[r²SCAN+rVV10] At2Pb, sheet, bilayer, one layer rotated by 180°, At directly above At: interlayer binding energy of the bilayer = 0.120 J/m^2
[HSE06] ClCrS, sheet, bilayer, one layer rotated by 180°, Cl directly above Cl (remark: doubtful): CBM depth below vacuum = 5.49 eV